crystal, space group, theory, remark, result
Sc3Sb2Se, Immm, r2SCAN+rVV10, -, V/N 24 Å3/atom
(100) Ba5Bi2O2 surface, Ima2, r2SCAN+rVV10, -, specific surface energy 0.5 J m-2
Li3Au13, Im-3m, anisotropic Eliashberg theory in r2SCAN, -, anisotropic Eliashberg Tc (r2SCAN) 0.0 K
Cs2PbO2, P-1, HSE, -, theoretical minimum direct energy gap 2.70 eV
aluminium vanadate, P-1, r²SCAN, with a line 91% as strong at 703 cm⁻¹, frequency of the most intense infrared-active mode 732 cm^-1
Mg2TeSe, R3m, "AMSET without the carriers' screening of phonons (r2SCAN's bands fitted to HSE06's, with spin-orbit coupling)", -, "μp at 600 K from AMSET 12 cm² V⁻¹ s⁻¹; maximum p-type power factor at 600 K from AMSET 4.1 μW/(cm K²); Seebeck coefficient calculated with AMSET at 600 K and a hole concentration of 10¹⁹ cm⁻³ 364 μV/K; ZT_max (p-type, T = 600 K, κph assumed) 0.22; hole drift mobility along the second-best axis at T = 600 K from AMSET 18 cm² V⁻¹ s⁻¹; polar optical phonon scattering rate of holes in the pure crystal at 600 K 195.9 per ps"
Au4InSb3, P-6m2, r2SCAN+rVV10, -, bulk modulus B 97 GPa
Mg2Pd5Al, Pbam, "r2SCAN, with independent particles", -, extinction coefficient κ of the film at a wavelength of 365 nm 2.45; film refractive index at 365 nm 1.47
Cu2GeO3, Cmc21, Boltzmann equation in r2SCAN, -, "fractional contribution of intermode tunnelling to κph at T = 300 K from the phonon Boltzmann equation in r2SCAN 15.75 %; max/min LTC anisotropy at 300 K (DFT-r2SCAN + BTE) 1.64; lattice thermal conductivity along the least conductive direction at 300 K (BTE, r2SCAN) 1.68 W m-1 K-1; mean phonon Γ/ω (r2SCAN, 300 K) 4.3 %; average lattice thermal conductivity at 300 K (r2SCAN) 2.1 W m-1 K-1"
LiSiS2, P2/m, r2SCAN+rVV10, -, ρ 2.24 g/cm3; energy above the convex hull of competing phases 21 meV per atom; cohesive energy 4.17 eV per atom
anti-ThCr2Si2-type Er2BiO2, -, r²SCAN, -, smallest principal value of ħω_p 0.28 eV; ratio of the second-largest to the largest principal plasma energy 1; planar-surface αs 45 %; daylight transmittance at a film thickness of 10 nm 95 %; plasmonic figure of merit −ε′/ε″ at 633 nm 0.15; R(633 nm) 66 %
Hg2CdS3, Imm2, HSE, -, ΔEf -0.4 eV per atom